Simulation summary

## Ba2Pt6BAs in R-3m
r²SCAN results
average atomic basin volume of barium from Bader analysis: 23.4 Å3
average atomic basin volume of platinum from Bader analysis: 20.9 Å3
average atomic basin volume of boron from Bader analysis: 7.0 Å3
average atomic basin volume of arsenic from Bader analysis: 16.7 Å3

## Ti$_2$WRh$_9$ in R3m
r²SCAN results
average atomic basin volume of titanium from Bader analysis: 8.9 Å3
average atomic basin volume of tungsten from Bader analysis: 13.2 Å3
average atomic basin volume of rhodium from Bader analysis: 15.2 Å3

## LiTlSr2Br6 in R3
r2SCAN+rVV10 results
average atomic basin volume of lithium from Bader analysis: 4.2 Å3
average atomic basin volume of thallium from Bader analysis: 32.5 Å3
average atomic basin volume of strontium from Bader analysis: 19.8 Å3
average atomic basin volume of bromine from Bader analysis: 43.1 Å3

## La$_2$IrZn$_{16}$ in R3m
r²SCAN results
average atomic basin volume of lanthanum from Bader analysis: 22.2 Å3
average atomic basin volume of iridium from Bader analysis: 21.1 Å3
average atomic basin volume of zinc from Bader analysis: 15.2 Å3

## LaCo$_5$Zn$_7$ in Imm2
r²SCAN results
average atomic basin volume of lanthanum from Bader analysis: 20.0 Å3
average atomic basin volume of cobalt from Bader analysis: 13.4 Å3
average atomic basin volume of zinc from Bader analysis: 14.1 Å3

## Sr$_3$Zn$_2$Al$_4$ in P-6m2
r²SCAN results
average atomic basin volume of strontium from Bader analysis: 20.6 Å3
average atomic basin volume of zinc from Bader analysis: 28.1 Å3
average atomic basin volume of aluminum from Bader analysis: 29.8 Å3

## HfZrRh$_2$Sb$_2$ in R3m
r²SCAN results
average atomic basin volume of hafnium from Bader analysis: 14.8 Å3
average atomic basin volume of zirconium from Bader analysis: 14.8 Å3
average atomic basin volume of rhodium from Bader analysis: 21.7 Å3
average atomic basin volume of antimony from Bader analysis: 25.5 Å3

## Gd4RhIn in F-43m
r²SCAN results
average atomic basin volume of gadolinium from Bader analysis: 24.2 Å3
average atomic basin volume of rhodium from Bader analysis: 31.8 Å3
average atomic basin volume of indium from Bader analysis: 34.4 Å3

## AuScTe2 in P-421m
r2SCAN+rVV10 results
average atomic basin volume of gold from Bader analysis: 25.6 Å3
average atomic basin volume of scandium from Bader analysis: 11.9 Å3
average atomic basin volume of tellurium from Bader analysis: 32.5 Å3

## AuS in C2/m
r2SCAN+rVV10 results
average atomic basin volume of gold from Bader analysis: 21.5 Å3
average atomic basin volume of sulfur from Bader analysis: 20.9 Å3

## NaGdGeO4 in Pnma
r²SCAN results
average atomic basin volume of sodium from Bader analysis: 8.4 Å3
average atomic basin volume of gadolinium from Bader analysis: 15.3 Å3
average atomic basin volume of germanium from Bader analysis: 8.1 Å3
average atomic basin volume of oxygen from Bader analysis: 17.0 Å3

## C16H14K2N6O5 in C2
r2SCAN+rVV10 results
average atomic basin volume of potassium from Bader analysis: 20.1 Å3
average atomic basin volume of carbon from Bader analysis: 9.5 Å3
average atomic basin volume of oxygen from Bader analysis: 18.2 Å3
average atomic basin volume of nitrogen from Bader analysis: 12.8 Å3
average atomic basin volume of hydrogen from Bader analysis: 5.7 Å3

## Ba$_2$(BO$_3$)Br in P-3m1
r²SCAN results
average atomic basin volume of barium from Bader analysis: 24.7 Å3
average atomic basin volume of boron from Bader analysis: 1.7 Å3
average atomic basin volume of oxygen from Bader analysis: 15.6 Å3
average atomic basin volume of bromine from Bader analysis: 41.5 Å3

## CeReB$_4$ in Pbam
r²SCAN results
average atomic basin volume of cerium from Bader analysis: 16.2 Å3
average atomic basin volume of rhenium from Bader analysis: 14.5 Å3
average atomic basin volume of boron from Bader analysis: 8.3 Å3

## Li$_2$MgHfS$_4$ in I-4m2
r²SCAN results
average atomic basin volume of lithium from Bader analysis: 3.6 Å3
average atomic basin volume of magnesium from Bader analysis: 5.5 Å3
average atomic basin volume of hafnium from Bader analysis: 12.2 Å3
average atomic basin volume of sulfur from Bader analysis: 28.9 Å3

## Sr$_3$Cu$_4$ in Cmcm
r²SCAN results
average atomic basin volume of strontium from Bader analysis: 22.0 Å3
average atomic basin volume of copper from Bader analysis: 25.8 Å3

## CaAg$_6$F$_8$ in R-3
r²SCAN results
average atomic basin volume of silver from Bader analysis: 18.0 Å3
average atomic basin volume of calcium from Bader analysis: 11.3 Å3
average atomic basin volume of fluorine from Bader analysis: 12.4 Å3

## Pt$_2$Sc$_2$O$_7$ in Fd-3m
r²SCAN results
average atomic basin volume of platinum from Bader analysis: 12.8 Å3
average atomic basin volume of scandium from Bader analysis: 8.5 Å3
average atomic basin volume of oxygen from Bader analysis: 11.0 Å3

## C$_{22}$H$_{16}$F$_6$N$_4$O$_8$S$_2$U in P-1
r2SCAN+rVV10 results
average atomic basin volume of fluorine from Bader analysis: 15.5 Å3

## Ba$_3$InO in Pm-3m
r2SCAN+rVV10 results
average atomic basin volume of barium from Bader analysis: 30.3 Å3
average atomic basin volume of indium from Bader analysis: 56.7 Å3
average atomic basin volume of oxygen from Bader analysis: 16.6 Å3

## Mg2Pd3Ag in P4/mmm
r²SCAN results
average atomic basin volume of magnesium from Bader analysis: 5.4 Å3
average atomic basin volume of palladium from Bader analysis: 22.4 Å3
average atomic basin volume of silver from Bader analysis: 16.4 Å3

## LiIrTeO6 in P-31c
r²SCAN results
average atomic basin volume of lithium from Bader analysis: 3.5 Å3
average atomic basin volume of iridium from Bader analysis: 11.4 Å3
average atomic basin volume of tellurium from Bader analysis: 9.1 Å3
average atomic basin volume of oxygen from Bader analysis: 13.6 Å3

## Ag$_6$W$_3$O$_8$(TeO$_3$)$_4$ in C2/c
r²SCAN results
average atomic basin volume of silver from Bader analysis: 19.5 Å3
average atomic basin volume of tungsten from Bader analysis: 9.3 Å3
average atomic basin volume of tellurium from Bader analysis: 16.7 Å3
average atomic basin volume of oxygen from Bader analysis: 13.3 Å3

## RbSCN in Pnma
r2SCAN+rVV10 results
average atomic basin volume of rubidium from Bader analysis: 28.4 Å3
average atomic basin volume of carbon from Bader analysis: 12.7 Å3
average atomic basin volume of nitrogen from Bader analysis: 23.1 Å3
average atomic basin volume of sulfur from Bader analysis: 36.0 Å3